Calculated properties

Task: estimate the HSE06 result for L12 Cu3Pt.
Answer: density of states within about 0.4 eV of the Fermi energy 0.249 states/eV per atom and ω_max(Γ) of the simulation cell 236.3 1/cm

Task: estimate the v2-sregTM result for orthorhombic FeIr5 (Cmmm, #65) (-1.2% uniaxial strain parallel to [100]).
Answer: density of states within about 0.4 eV of the Fermi energy 1.019 states/eV per atom and largest single-site spin moment (m_max) 2.786 μB

Task: estimate the PBEsol result for tetragonal Y4Ti4Ga3Ge (I4mm, #107).
Answer: density of states within about 0.4 eV of the Fermi energy 1.253 states/eV per atom, near-EF spin polarization -0.39 % and largest single-site spin moment (m_max) 0.059 μB

Q: What does r2SCAN give for trigonal TiSi4TaC6 (P3m1, #156) (remark: doubtful: the average over energy may be far from the value at the Fermi level itself, and can even change the other way)?
A: The density of states within about 0.4 eV of the Fermi energy is 0.165 states/eV per atom.

Task: estimate the r2SCAN result for Ni3PtAu4 (R-3m).
Answer: density of states within about 0.4 eV of the Fermi energy 0.764 states/eV per atom, near-EF spin polarization -59.33 %, ω_max(Γ) of the simulation cell 214.9 1/cm, largest single-site spin moment (m_max) 0.836 μB and ΔH_mix relative to PtAu (R-3m) and NiAu (R-3m) -6.453 meV/atom

Task: estimate the r²SCAN+D3(BJ) result for 4Hb-TaS2 (P6_3/mmc, #194) (-1.5% equibiaxial strain in (11-20)).
Answer: density of states within about 0.4 eV of the Fermi energy 0.501 states/eV per atom, E_strain 3.489 meV/atom and mean in-plane stress σ∥ (positive = tensile) -1.994 GPa

Q: What does GAM give for tetragonal ZrTaSi (P4/nmm, #129)?
A: The density of states within about 0.4 eV of the Fermi energy is 0.441 states/eV per atom.

Q: What does r2SCAN give for monoclinic Mg2Ta2IBr7 (Cm, #8)?
A: The density of states within about 0.4 eV of the Fermi energy is 0.407 states/eV per atom.

Q: What does HSE06 give for tetragonal AuIn (P4/nmm, #129)?
A: The density of states within about 0.4 eV of the Fermi energy is 0.260 states/eV per atom.

Q: What does LDA give for trigonal Pb4Zn2Se5Te (P-3m1, #164)?
A: The density of states within about 0.4 eV of the Fermi energy is 0.100 states/eV per atom.

Task: estimate the LDA result for trigonal PbTiS2Se2 (P3m1, #156).
Answer: density of states within about 0.4 eV of the Fermi energy 0.495 states/eV per atom

Q: What does HSE06 give for orthorhombic RhPdZnGa (Cmm2, #35)?
A: The density of states within about 0.4 eV of the Fermi energy is 0.252 states/eV per atom.